We ran r2SCAN on PdB3 [P4/mmm] and found that its net spin moment is 0.00 μB per atom. We ran HSE06 on SrMnRuO5 [C2] and found that its calculated E_gap is 2.11 eV. We ran HSE06 on Si3O5NH [Cm] and found that its calculated E_gap is 6.46 eV. We ran r2SCAN on V2ZnSn2 [P4/nmm] and found that its mass per unit volume is 7.14 g/cm3, its formation energy with respect to competing phases is 139 meV per atom, its cohesive energy (E_coh) is 3.44 eV atom⁻¹ and its Fermi-level density of states is 0.49 per eV per atom. When Zn3Sb2P4 [Pna21] is calculated with r²SCAN+rVV10, the mass per unit volume is 4.58 g/cm3, the formation energy with respect to competing phases is 86 meV per atom and the cohesive energy (E_coh) is 2.90 eV atom⁻¹. When MnFeO(PO4) [C2/c] is calculated with r²SCAN+U, the max. atomic moment is 4.18 μB, the magnetization is 0.00 T and the energy gain of the FM state over the most stable alternative spin configuration is -117 meV per magnetic atom. When Ti4Mn4N [Pmna] is calculated with r2SCAN, the bulk modulus is 94 GPa. We ran PBEsol+DMFT at 600 K with a fixed double counting, paramagnetic on Ti2V11Al3 [Pm-3m] (double counting: fixed, bands: pbesol, kelvin: 600) and found that its energy gap from paramagnetic DMFT is 0.0 eV, its m*/m_band (DMFT) is 1.47, its Sommerfeld constant per formula unit calculated within DMFT is 91.0 mJ/(mol K²), its largest long-lived local moment of the paramagnet along a single axis from dynamical mean-field theory is 0.61 μB and its max. local √⟨m_z²⟩ (DMFT) is 2.05 μB. When Na2HgTe2 [I-42d] is calculated with r²SCAN+rVV10, the formation energy per atom is -0.74 eV atom⁻¹. When Zr2Mo2Si [P-1] is calculated with r2SCAN, the net spin moment is 0.00 μB per atom. We ran r2SCAN on B5O3N3 [Pmmn] and found that its mass per unit volume is 2.28 g/cm3, its formation energy with respect to competing phases is 34 meV per atom and its cohesive energy (E_coh) is 6.77 eV atom⁻¹. We ran r2SCAN on LiScO2 [R-3m] and found that its bulk modulus is 117 GPa. When the (111) MnPdPt2 surface [P4/mmm] is calculated with r2SCAN, the specific surface energy is 1.68 J/m². We ran r²SCAN+rVV10 on the (100) Cu2FeAlTe4 surface [P-4m2] and found that its specific surface energy is 0.48 J/m². When Ca4HfAs4 [P212121] is calculated with r²SCAN+rVV10, the calculated E_g^dir is 1.60 eV. We ran r²SCAN+rVV10 on La2MgPtSe5 [P21] and found that its mass per unit volume is 6.78 g/cm3, its formation energy with respect to competing phases is 45 meV per atom and its cohesive energy (E_coh) is 5.00 eV atom⁻¹.